HfO₂(1̄11) (monoclinic, hydroxylated, 2.3 terminal OH nm⁻² + 2.3 bridging OH nm⁻²), surface Hf atom (bonded to 6 O, and to O of the adsorbate; 1.6 Å below the adsorbate-free surface's top heavy atom) beside the adsorbed product of the step O-AlMeCl* + H2O → O-AlCl(OH)* + CH4 (earlier: AlMe2Cl monomer binds at O-H and loses Me as CH4), surface coverage 0.76 nm⁻² by HSE06 ΔSCF on r²SCAN+rVV10 geometries (remark: its lab check passed, but had no case like this; the product may have lower forms; less sure for a transition metal in a compound) => Hf 4f7/2 binding energy shift relative to the substrate peak 0.24 eV
clean (001) surface of monoclinic ZrO₂, ordered monolayer of the amine C10H6F17N (R-NH2 → RNH2*, R = 1H,1H,2H,2H-perfluorodecyl), surface density 1.86 molecules per nm², 1 in each cell by rev-vdW-DF2 (remark: not checked against measurements; the surface may rebuild to a lower form) => per-molecule reaction energy ΔEr (from the uncoated surface and gaseous reactant, ΔEr < 0 favorable) -2.01 eV, reaction energy per unit area relative to the uncoated surface and gas-phase molecules (negative = favorable) -3.7 eV/nm²
structurally rearranged NH₂- and NH-functionalized amorphous Si₃N₄ that has adsorbed 5.2 HF molecules per square nanometer, reaction HF(g) → HF(surface, split or whole), surface area of 1.16 nm² per cell by HSE06//r²SCAN+rVV10 (remark: not checked against measurements; a rebuilt layer, which a real surface needn't reach; its edge-sharing tetrahedra may be unusually reactive; one patch of a glass that a learned potential made; the starting surface has a lower form) => mean energy of reaction for raising the coverage from 3.4 per nm² to this value -1.11 eV
reactant complex of the gas-phase silylation Hf(N(CH3)2)4 + SiH2Cl2 → Hf(N(CH3)2)3(SiHCl2) + HN(CH3)2, singlet state by r²SCAN-D4//ωB97X-D3(BJ) (remark: not checked against measurements) => enthalpy relative to the separated reactants at 298 K -50.9 kJ mol⁻¹